{"compound": "tetragonal SrSnO3", "space_group": "I4/mcm", "system": "+2.25% uniaxial strain along [001], other dimensions held", "method": "GGA-PBEsol", "total energy per atom referenced to zero strain [meV/atom]": 5.429, "uniaxial stress σ (positive in tension) [GPa]": 5.991}
{"compound": "CdI2-type HfSe2", "system": "+3% biaxial strain in the (0001) plane, other dimensions held", "method": "PBE+D3(BJ)", "total energy per atom referenced to zero strain [meV/atom]": 16.93, "average of the two in-plane principal stresses (tension taken as positive) [GPa]": 3.840}
{"compound": "monoclinic TaNb5C2N4", "space_group": "C2/m", "system": "+1.6% biaxial strain in the (010) plane, other dimensions held", "method": "PET-OMAD-S (machine-learned potential)", "total energy per atom referenced to zero strain [meV/atom]": 11.08, "average of the two in-plane principal stresses (tension taken as positive) [GPa]": 9.920}
{"compound": "trigonal WMoAl10", "space_group": "P312", "system": "+2% biaxial strain in the (0001) plane, other dimensions held", "method": "PET-OMAD-S (machine-learned potential)", "total energy per atom referenced to zero strain [meV/atom]": 10.66, "average of the two in-plane principal stresses (tension taken as positive) [GPa]": 5.389}